First-principles data

| compound | symmetry | functional | heat of formation [eV/atom] | measured |
|---|---|---|---|---|
| cubic NaO4Cl | F-43m | PBE | -0.41 | NaO4Cl (orthorhombic, Cmcm): formation enthalpy = -385.7 kJ/mol (298 K) |